Simulation summary

r²SCAN+rVV10 predicts that WV3S4Te4 (P3m1) has a N(E) within ~0.4 eV of EF of 0.325 states/eV per atom, a spin polarisation near the Fermi level of -18.48 % and a largest local spin magnetic moment μ_spin of 1.263 μB.
RPBE predicts that beta-tin Ge (I41/amd) has a N(E) within ~0.4 eV of EF of 0.386 states/eV per atom.